We ran r²SCAN on Ga1 Mn2 Zn1 (space group P4/mmm, tetragonal) and found that its volume is 14.2 Å³ per atom.
We ran r²SCAN on O30 Si1 Ti14 (space group P-42m, tetragonal) and found that its density is 3.48 g/cm³ and its cohesive energy is 6.72 eV/atom.
When a (-211)-oriented Fe13 Si2 surface (space group P-1, triclinic) is calculated with r²SCAN, the work function is 4.72 eV.
We ran r2SCAN+rVV10 on Ir3Pt2P2 (space group Cmcm) and found that its net magnetic moment is 0.00 μB per atom.
When the (130) surface of ScMo2Co3Ge3 (space group Imm2) (no spin) is calculated with r2SCAN+rVV10, the surface energy is 2.74 J/m².
When In1 O5 Ru1 Sr1 (space group P2_12_12_1, orthorhombic) is calculated with r2SCAN+rVV10, the volume is 12.6 Å³ per atom.
When Cu3Al20Sb21 (space group P1) is calculated with HSE, the calculated least direct gap is 1.34 eV and the calculated band gap with spin-orbit coupling is 1.00 eV.
When Ge1 Mn1 O4 (space group Pmn2_1, orthorhombic) is calculated with r²SCAN, the net magnetic moment is 0.00 μB per atom.
We ran r2SCAN+rVV10 on P3 Re2 Ru1 Zn2 (space group Pm, monoclinic) and found that its volume is 14.3 Å³ per atom.
We ran r²SCAN on C2 Si1 Zr3 (space group P6_3/mmc, hexagonal) (plane: (0 0 1), along: 1 0 0) and found that its ideal shear strength of the (001) planes along a is 11.3 GPa and its shear strain at the peak stress is 12 %.
When H1 Sc1 Si1 (space group Cmcm, orthorhombic) is calculated with r²SCAN, the volume is 12.4 Å³ per atom.
When Ga1 O4 Ru1 (space group I4_1md, tetragonal) is calculated with HSE, the formation energy is -1.30 eV per atom.